DFT results

compound, symmetry, case, theory, remark, result
M-gadolinium tantalate, -, "Hf dopant on a Gd site (Hf_Gd), 1 in every 4 substituted", TASK, -, net spin moment of the cell 22 μB; largest spin moment on one atom 6.751 μB
Tl3CoCl5, I4/mcm, "neutral Cl vacancy (4-fold site), 36-atom cell", r2SCAN, -, net spin moment of the cell 11 μB; largest spin moment on one atom 2.400 μB
SbTe, P-3m1, "Mn substituting for Sb (site 1 of 3), 1 in 18", r2SCAN+D3(BJ), "doubtful: the moment doesn't fit the electron count, so bands are partly filled on this k-mesh", net spin moment of the cell 4.223 μB; largest spin moment on one atom 4.463 μB
orthorhombic AuPd6Fe2, "Fmmm, No. 69", "neutral Pd antisite on the Fe site (Pd_Fe), 27 atoms/cell", r2SCAN, doubtful, net spin moment of the cell 23.14 μB
orthorhombic SnCdK2, "Cmcm, No. 63", "Bi dopant on a Sn site (Bi_Sn), 1 in every 8 substituted", PBEsol+D3(BJ), doubtful, net spin moment of the cell 0.001 μB; largest spin moment on one atom 0.000 μB
orthorhombic InGeI3, "Cmcm, No. 63", "Pb dopant on an In site (Pb_In), 1 in every 6 substituted", r2SCAN, doubtful, net spin moment of the cell 0.250 μB; largest spin moment on one atom 0.035 μB
wurtzite boron phosphide, "P63mc, No. 186", "Mn dopant on a B site (Mn_B), 1 in every 36 substituted", HLE17, "doubtful: the moment doesn't fit the electron count, so bands are partly filled on this k-mesh", net spin moment of the cell 4.11 μB; largest spin moment on one atom 3.672 μB
stannite CdCu2GeTe4, -, "Re dopant on a Cd site (Re_Cd), 1 in every 4 substituted", r2SCAN+D3(BJ)-ATM, -, net spin moment of the cell 0.987 μB
wolframite-type magnesium molybdate, "P2/c, No. 13", "Si dopant on a Mg site (Si_Mg), 1 in every 4 substituted", optPBE-vdW, -, net spin moment of the cell 0.001 μB; largest spin moment on one atom 0.000 μB
monoclinic NiKCsC4N4, "C2/c, No. 15", "neutral vacant N site (Va_N) (site 1 of 2), 44 atoms/cell", PBEsol, -, net spin moment of the cell 1 μB; largest spin moment on one atom 0.200 μB
trigonal MoWS2Te2, "P-3m1, No. 164", "Br dopant on a Te site (Br_Te) (site 2 of 2), 6.25% Br doping", HSE06, doubtful, net spin moment of the cell 0.500 μB; largest spin moment on one atom 0.134 μB
monoclinic VRbP2S7, "C2, No. 5", "Br dopant on a S site (Br_S) (site 2 of 4), 1 in every 28 substituted", r2SCAN, -, net spin moment of the cell 9 μB; largest spin moment on one atom 2.221 μB
cubic Mn2NbZr, "Fm-3m, No. 225", "Ta dopant on a Nb site (Ta_Nb), 1 in every 8 substituted", r2SCAN, doubtful, net spin moment of the cell 4.395 μB
trigonal Zn4Mg4S7Se, "P3m1, No. 156", "neutral vacant Zn site (Va_Zn) (site 3 of 4), 48 atoms/cell", PBEsol, "doubtful: the moment doesn't fit the electron count, so bands are partly filled on this k-mesh", net spin moment of the cell 1.736 μB; largest spin moment on one atom 0.257 μB
monoclinic tritin tetroxide, "P21/c, No. 14", "Ta dopant on a Sn site (Ta_Sn) (3-fold site), 1 in every 12 substituted", rVV10, doubtful: the cell isn't fully relaxed, net spin moment of the cell 1 μB; largest spin moment on one atom 0.121 μB
tetragonal rubidium hexaiodopalladate, "I4/m, No. 87", "neutral vacant I site (Va_I) (5-fold site), 36 atoms/cell", rMGGAC, -, net spin moment of the cell 1 μB; largest spin moment on one atom 0.442 μB
C15 Rh2Yb, -, "Ir dopant on a Rh site (Ir_Rh), 1 in every 16 substituted", HSE06, doubtful, net spin moment of the cell 1.761 μB
L12 TaCo3, "Pm-3m, No. 221", "cobalt-site sodium, substitution level 1/24", PBEsol, doubtful, net spin moment of the cell 1.298 μB
trigonal Sn3Ti2S6Se4, "P3m1, No. 156", "neutral vacant S site (Va_S) (site 2 of 6), 45 atoms/cell", PBEsol0, doubtful, net spin moment of the cell 2 μB
orthorhombic CsClF2, "Pnnm, No. 58", "neutral vacant F site (Va_F), 32 atoms/cell", r2SCAN, -, net spin moment of the cell 1 μB; largest spin moment on one atom 0.460 μB
orthorhombic Al6Ni3Co2Rh, "Amm2, No. 38", "Pd dopant on a Co site (Pd_Co) (site 2 of 2), 1 in every 4 substituted", r2SCAN+rVV10, doubtful, net spin moment of the cell 3.8 μB
Sb4Te3, C2/m, "Mo substituting for Sb (site 4 of 4), 1 in 24", MS-B86bl, -, net spin moment of the cell 2.99 μB; largest spin moment on one atom 2.246 μB
Sr2SnO4, P42/ncm, "Gd substituting for Sr, 1 in 8", PBEsol, doubtful, net spin moment of the cell 6.785 μB; largest spin moment on one atom 6.787 μB
Y7AuO12, C2/c, far pair, PBEsol, -, net spin moment of the cell 4 μB; largest spin moment on one atom 0.826 μB
monoclinic Ti3SiO8, "P2/m, No. 10", "neutral vacant O site (Va_O) (site 2 of 4), 48 atoms/cell", PBEsol, "doubtful: the moment doesn't fit the electron count, so bands are partly filled on this k-mesh", net spin moment of the cell 0.846 μB; largest spin moment on one atom 0.158 μB
Ba2OsHO6, Cm, "neutral O vacancy (site 4 of 5), 30-atom cell", mTASK, not the ground state, net spin moment of the cell 4.999 μB; largest spin moment on one atom 1.958 μB
WCl4, C2/m, "Te substituting for Cl (site 1 of 3), 1 in 24", OFR2, -, net spin moment of the cell 1 μB; largest spin moment on one atom 0.301 μB
cubic magnesium hexafluorozirconate, -, "Nb dopant on a Zr site (Nb_Zr), 1 in every 4 substituted", r2SCAN, -, net spin moment of the cell 1 μB
α-As2Te3, C2/m, "W substituting for As (6-fold site), 1 in 12", optB86b-vdW, "doubtful: the moment doesn't fit the electron count, so bands are partly filled on this k-mesh", net spin moment of the cell 2.749 μB; largest spin moment on one atom 1.546 μB
monoclinic VSbO5, "C2/c, No. 15", "neutral vacant vanadium site (Va_V), 28 atoms/cell", r2SCAN+D3(BJ)-ATM, -, net spin moment of the cell 3 μB; largest spin moment on one atom 0.830 μB
orthorhombic NbCa3N3, "Cmcm, No. 63", "O dopant on a N site (O_N) (6-fold site), 1 in every 12 substituted", PBEsol, doubtful, net spin moment of the cell 0.105 μB; largest spin moment on one atom 0.014 μB
trigonal Cd5MgSe4Te2, "P3m1, No. 156", "Bi dopant on a Se site (Bi_Se) (site 3 of 4), 1 in every 12 substituted", r2SCAN, "doubtful: the moment doesn't fit the electron count, so bands are partly filled on this k-mesh", net spin moment of the cell 0.747 μB; largest spin moment on one atom 0.247 μB